First-principles data

Compound & System & Theory & Remark & Result \\
\hline
the reaction AlH(CH3)2* → Al(CH3)2* + H* on Al-terminated RuAl(100) precovered with 5.6 Cl per nm² & 1.07 nm² cell & rev-vdW-DF2 & this method missed its lab check on clean surfaces' barriers; the barrier may be too high, as the path starts above the reactants' lowest state; the search may have missed a lower arrangement of the layer & activation energy from the adsorbed reactant 0.91 eV; E$_a$,rev (from separately adsorbed products) 0.97 eV; saddle-point energy with respect to the gaseous reactant -1.42 eV; E$_{TS}$(covered) − E$_{TS}$(clean), both relative to the gas phase -0.51 eV \\
reaction MoH2Cp2* → MoHCp2* + H* on Mo(321) precovered with 10.8 H per nm² & in-plane cell area 1.67 nm² & RPBE//rev-vdW-DF2 & an adsorbate's ring lies on the surface, and has nearly left its metal & activation energy from the adsorbed reactant 0.09 eV \\
the reaction Rh(CH2CHCHCH2)(Cp)* → Rh(CH2CHCHCH2)* + (Cp)* on Rh(111) precovered with 12.7 H per nm² & 1.57 nm² cell & optB88-vdW//rev-vdW-DF2 & the same calculation in rev-vdW-DF2 missed its lab check on clean surfaces' barriers; an adsorbate's ring lies on the surface, and has nearly left its metal; an adsorbed state may be short-lived & activation energy from the adsorbed reactant 0.01 eV \\
the reaction Al(CH3CH(CH2)CH3)2(CH2CHCH2)* → Al(CH3CH(CH2)CH3)(CH2CHCH2)* + CH3CH(CH2)CH3* on Al-terminated NiAl(100) & - & RPBE//rev-vdW-DF2 & - & activation energy from the adsorbed reactant 0.34 eV; saddle-point energy with respect to the gaseous reactant -0.78 eV \\
reaction Ru(EtCp)(dmpd)* → Ru(CH3C(CH)CHC(CH2)CH3)(EtCp)* + H* on Ru(0001) precovered with 7.5 CO per nm² & 1.59 nm² cell, dmpd: 2,4-dimethylpentadienyl & optB88-vdW//rev-vdW-DF2 & the same calculation in rev-vdW-DF2 missed its lab check on clean surfaces' barriers & activation energy from the adsorbed reactant 0.56 eV; E$_{TS}$(covered) − E$_{TS}$(clean), both relative to the gas phase -0.23 eV \\
the reaction Ir(C2H4)2(Cp)* → Ir(C2H4)(Cp)* + C2H4* on Ir(111) precovered with 5.0 O per nm² & 1.61 nm² cell & RPBE//rev-vdW-DF2 & the reactant is unbound in this method, so this means little & activation energy from the adsorbed reactant 1.58 eV \\
reaction Si2Cl6* → 2 SiCl3* on Ni/Si-terminated NiSi(111) precovered with 0.6 iPr-dad per nm² & 1.54 nm² cell, iPr-dad: 1,4-diisopropyl-1,4-diazabutadiene & rev-vdW-DF2 & this method missed its lab check on clean surfaces' barriers; only an estimate, as no saddle converged & activation energy from the adsorbed reactant 0.43 eV; saddle-point energy with respect to the gaseous reactant -0.24 eV \\
CH$_3$CH* → CH$_2$CH* + H* on the Al-terminated Ni$_2$Al$_3$(10$\bar{1}$1) surface & - & r²SCAN+rVV10//rev-vdW-DF2 & the same calculation in rev-vdW-DF2 missed its lab check & activation energy from the adsorbed reactant 1.09 eV \\
reaction Co(Me-amd)2* → Co(CH3NC(CH2)NCH3)(Me-amd)* + H* on Si-terminated CoSi2(111) precovered with 5.4 CH3 per nm² & 1.49 nm² cell, Me-amd: N,N'-dimethylacetamidinate & r²SCAN+rVV10//rev-vdW-DF2 & the same calculation in rev-vdW-DF2 missed its lab check on clean surfaces' barriers; the surface itself rearranges; an adsorbed state may be short-lived; may be bound too weakly, as this method favours another spin & activation energy from the adsorbed reactant 1.67 eV \\
adsorbed Al(CH$_3$)Cl splitting into adsorbed AlCl and CH$_3$ on the η2-CuAl(001) slab (Al/Cu-terminated, axes b < c < a) & - & r²SCAN+rVV10//rev-vdW-DF2 & the same calculation in rev-vdW-DF2 missed its lab check & activation energy from the adsorbed reactant 0.85 eV \\
splitting of adsorbed cyclo[CH(SiCl$_3$)CHCHCHCH] into adsorbed Cp and adsorbed SiCl$_3$ on the Si/Ti-terminated (0001) facet of Ti$_5$Si$_3$ & - & rev-vdW-DF2 & this method missed its lab check; the program warned about an electronic state; only an estimate, as no saddle converged; further bonds break past the saddle & activation energy from the adsorbed reactant 0.42 eV; saddle-point energy with respect to the gaseous reactant -1.88 eV \\
reaction ScCp2Cl* → ScCpCl* + (Cp)* on Sc/Si-terminated ScSi(010) (axes c < a < b) & - & r²SCAN+rVV10//rev-vdW-DF2 & the same calculation in rev-vdW-DF2 missed its lab check; DFT didn't follow the whole path & activation energy from the adsorbed reactant 0.37 eV; saddle-point energy with respect to the gaseous reactant -2.18 eV \\
the reaction AlH(CH3)* → AlH* + CH3* on Al/Cu-terminated θ-CuAl2(101) & - & r²SCAN+rVV10//rev-vdW-DF2 & the same calculation in rev-vdW-DF2 missed its lab check & activation energy from the adsorbed reactant 0.63 eV \\